Formula  Case  Theory  Nearest-neighbour distance d$_{NN}$ of Ar (neighbour: O), charge +4 [Å]  Nearest-neighbour distance d$_{NN}$ of Ar (neighbour: O), charge 0 [Å]
zeta-Nb$_2$O$_5$  Ar$_\text{i}$ defect  hybrid DFT (HSE06)  2.53  2.42